Computed values

We ran HSE06 ΔSCF on r2SCAN geometries on an In atom (neighbours O at 2.10, 2.14, 2.17, 2.19, 2.22 and 2.46 Å; nearest metal In at 3.15 Å; 2.83 Å from the defect) at interstitial H (charge +1; as a hydroxyl; nearest metals Ga at 2.5 Å, Ga at 2.6 Å, In at 2.7 Å, In at 2.8 Å and In at 2.9 Å) in amorphous indium-gallium oxide (2:1 In:Ga) (remark: not checked against measurements; a learned potential made the glass; without the cell's charged background, about 0.2 eV higher per unit of positive charge) and found that its XPS chemical shift ΔEb of the In 3d level relative to its mean in the defect-free film is 0.37 eV.

We ran CCSD(T)//ωB97X-D3(BJ) on the gas-phase dissociative electron attachment e⁻ + PMe2(NHMe) → PMe(NHMe) + CH3⁻ (remark: not checked against measurements) and found that its thermochemical threshold Eth(0 K) is 2.88 eV.

We ran r2SCAN + Landauer transport on the RuAl(110)/TaN(111)/RuAl(110) sandwich with CsCl-type RuAl and 3 atomic planes of Ta-terminated rock-salt TaN (listed from the bottom up, matched at 8:12:8 surface cells, strained by up to 3%, each crystal's close-packed rows turned from the last one's by 7° then 7°) (remark: this method missed its lab check on sharp joins of pure metals; an idealized interface; it has moments that may be an artifact) and found that its ASR (area-specific resistance) is 2.82 fΩ m², its R̄ is 79.2 % and its ballistic Landauer conductance per unit area is 0.2811 ×10¹⁵ S/m².

When the gas-phase reaction HfI4 + HF → HfFI3 + HI is calculated with ωB97M-V//PBE0-D3(BJ) (remark: not checked against measurements; the barrier from the reactants' complex may be much higher), the enthalpy of activation, ΔH‡, at T = 298 K for a single step, with separated reactants as the zero of enthalpy is 5.7 kJ/mol, the ΔG^‡ at 298 K, 1 bar for one step, referenced to isolated reactants is 43 kJ/mol, the ΔG^‡ at 500 K, 1 bar for one step, referenced to isolated reactants is 69 kJ/mol and the ΔG^‡ at 700 K, 1 bar for one step, referenced to isolated reactants is 95 kJ/mol.

When vacancy-mediated migration of W in Os [P6₃/mmc] (on Os's site, paired with a vacancy of Os) is calculated with optB86b-vdW on r2SCAN geometries (remark: not checked against measurements), the barrier to migration parallel to the (001) plane is 3.10 eV, the upper bound on the migration barrier for three-dimensional diffusion is 3.22 eV, the maximum saddle-point energy of the dopant-moving jumps, with the lowest dopant–vacancy pair as zero is 2.41 eV and the vacancy–solute binding energy, positive for attraction is 0.00 eV.

When a 6-atom Cu cluster on α-cristobalite SiO2(101) with 4.9 Cl per nm² (lowest form found, unreacted with the surface) is calculated with rev-vdW-DF2 (remark: the same calculation in r2SCAN+rVV10 missed its lab check; the program warned about an electronic state), the single-atom removal energy, referenced to an isolated adatom on the surface is 2.50 eV.

We ran DFT (PBEsol) on CaIr₂Ge₂ [I4/mmm] (r2SCAN structure) and found that its mean Fermi velocity vF is 6.89 ×10⁵ m/s.

When formation of cyclo[C(CHC)CHCCHCHCH]* and H* from cyclo[C(CHC)CHCHCHCHCH]* on the Ru(101̄1) facet is calculated with r2SCAN+rVV10//rev-vdW-DF2 (remark: not checked against measurements), the ΔE of reaction with adsorbates at infinite separation is 0.18 eV.

When phosphorus in place of an tungsten atom in amorphous WN (mean over sites) is calculated with PBEsol on r2SCAN geometries (remark: not checked against measurements; a learned potential made the glass), the substitution energy with bulk P and bulk W as reference states is 1.07 eV.

When the reaction H2 → H* + H* on bare WC(0001), ending in W (0.88 nm² cell) is calculated with RPBE//r2SCAN+rVV10 (remark: r2SCAN+rVV10 missed its lab check on barriers), the Ea from the adsorbed state is 0.21 eV and the ETS relative to the separated reactants is -0.02 eV.

When the gas-phase reaction SiF3(NEt2) → SiF3(NHEt) + C2H4 is calculated with transition-state theory on ωB97M(2)//PBE0-D3(BJ) (remark: not checked against measurements), the log10 k_uni (s⁻¹) in the high-pressure limit at 200 °C is -21.4, the log10 k_uni (s⁻¹) in the high-pressure limit at 300 °C is -15.3 and the log10 k_uni (s⁻¹) in the high-pressure limit at 400 °C is -11.0.

We ran r2SCAN+rVV10 on a free-standing (111) film of 6 cation layers cut from polar orthorhombic (Pca21) ZrO2 (polar axis c, 1×2 cell, with 2 × (OH⁻ added on the positive face and H⁺ added on the negative face) per 92 Å² cell) (remark: not checked against measurements) and found that its mean Bader charge of the cations in cation layer 1 from the face the polarization points toward is 2.66 e, its mean Bader charge of the cations in cation layer 2 from the face the polarization points toward is 2.68 e, its mean Bader charge of the cations in cation layer 3 from the face the polarization points toward is 2.68 e, its mean Bader charge of the cations in cation layer 4 from the face the polarization points toward is 2.68 e, its mean Bader charge of the cations in cation layer 5 from the face the polarization points toward is 2.68 e and its mean Bader charge of the cations in cation layer 6 from the face the polarization points toward is 2.65 e.

When an O vacancy (charge 0; 3.2 Å into the amorphous Al2O3 from the interface at the N face (000-1) of Al0.25Ga0.75N; nearest its centre are Al at 1.7 Å, Al at 2.2 Å and Al at 2.3 Å) in a stack of Al₂O₃ film on the Al₀.₂₅Ga₀.₇₅N(0001) substrate is calculated with PBEsol on HSE06 geometries (remark: atoms' shifts narrowly missed their lab check; one small model of the interface; the glass has partly ordered), the defect-induced O 1s XPS binding energy shift in the initial-state approximation for the one atom of the lower-valued of 2 types located 3.3 Å from the center of the defect is -0.09 eV, the initial-state O 1s core-electron binding energy shift (ΔCEBE) induced by the defect on one atom lying 3.3 Å from its centre, the higher in value of 2 classes at that radius is 0.00 eV and the initial-state contribution to the defect-induced Al 2p binding-energy shift of an atom 3.4 Å from the defect's center is 0.12 eV.

When the aqueous cleavage of the Si-N bond of SiH(NH2)2-NHSiH3 (a cluster model of hydrogen-rich nitride or polysilazane) by water (helped by H3PO4) (3 further explicit waters, etchant at 1 mol/L, associative path) is calculated with ωB97M-V/SMD//B3LYP-D4 (remark: this method missed its lab check), the electronic energy of the sixth intermediate relative to the separated reactants (adduct) is -110.3 kJ/mol, the electronic energy of the seventh transition state relative to the separated reactants (H transfer) is -88.2 kJ/mol, the electronic energy of the seventh intermediate relative to the separated reactants (adduct) is -122.8 kJ/mol and the E_elec(PC) rel. to isolated reactants is -175.4 kJ/mol.

We ran DFT (r2SCAN) on Si [Fd3̄m] (in shear on (111) along [11-2], other stresses relaxed) (remark: on a k-mesh that may miss the band edges) and found that its calculated band gap at 17.5% shear strain is 0.00 eV, its calculated band gap at 21% shear strain is 0.00 eV, its calculated band gap at 24.5% shear strain is 0.00 eV, its calculated band gap at 28% shear strain is 0.00 eV, its calculated band gap at 31.5% shear strain is 0.00 eV and its calculated band gap at 35% shear strain is 0.00 eV.

We ran scalar-relativistic PBE0 on the isolated neutral H–Si diatomic system (lowest electronic state found, relative to the separate atoms) (remark: not checked against measurements) and found that its interatomic potential at 0.6 Å is 34.92 eV, its interatomic potential at 0.7 Å is 20.75 eV, its interatomic potential at 0.8 Å is 11.59 eV, its interatomic potential at 0.9 Å is 5.712 eV, its interatomic potential at 1 Å is 1.986 eV and its interatomic potential at 1.1 Å is -0.336 eV.